DFT results

half-Heusler YPdSb (F-43m)
functional: r2SCAN
hull distance: 0.0 meV/atom
cohesive energy Ec: 4.83 eV atom⁻¹
density ρ: 7.41 g/cm^3
formation energy E_f calculated with spin–orbit coupling (SOC): -1.241 eV atom⁻¹